Computed values

Within scalar-relativistic r²SCAN, the K–La pair (neutral atoms, isolated) (lowest electronic state found, classical scattering by the repulsive part of the potential, by centre-of-mass energy) (remark: not checked against measurements) is found to have a cross section for momentum transfer at an energy of 100 eV of 4.94 Å², a cross section for momentum transfer at an energy of 300 eV of 2.91 Å², a cross section for momentum transfer at an energy of 1000 eV of 1.45 Å² and a cross section for momentum transfer at an energy of 3000 eV of 0.722 Å².

Within scalar-relativistic ωB97M-V, an isolated pair of neutral Y and Ir atoms (lowest electronic state found, classical scattering by the repulsive part of the potential, by centre-of-mass energy) (remark: not checked against measurements) is found to have a cross section for momentum transfer at an energy of 100 eV of 4.82 Å², a cross section for momentum transfer at an energy of 300 eV of 3.26 Å², a cross section for momentum transfer at an energy of 1000 eV of 1.93 Å² and a cross section for momentum transfer at an energy of 3000 eV of 1.07 Å².

Within scalar-relativistic r²SCAN, the Be–Na pair (neutral atoms, isolated) (lowest electronic state found, classical scattering by the repulsive part of the potential, by centre-of-mass energy) (remark: not checked against measurements) is found to have a cross section for momentum transfer at an energy of 100 eV of 1.34 Å², a cross section for momentum transfer at an energy of 300 eV of 0.656 Å², a cross section for momentum transfer at an energy of 1000 eV of 0.222 Å² and a cross section for momentum transfer at an energy of 3000 eV of 0.0694 Å².

Within scalar-relativistic r²SCAN, the Cl–Bi pair (neutral atoms, isolated) (lowest electronic state found, classical scattering by the repulsive part of the potential, by centre-of-mass energy) (remark: not checked against measurements) is found to have a cross section for momentum transfer at an energy of 100 eV of 4.84 Å², a cross section for momentum transfer at an energy of 300 eV of 2.93 Å², a cross section for momentum transfer at an energy of 1000 eV of 1.55 Å² and a cross section for momentum transfer at an energy of 3000 eV of 0.787 Å².